DFT results

| Crystal | Space group | Functional | Calculated band gap [eV] |
|---|---|---|---|
| monoclinic TiAs<sub>2</sub>O<sub>7</sub> | C2 | HSE06 hybrid DFT | 4.7 |
| tetragonal Ag<sub>2</sub>HgSiTe<sub>4</sub> | I-4 | G0W0 with spin-orbit coupling | 1.0 |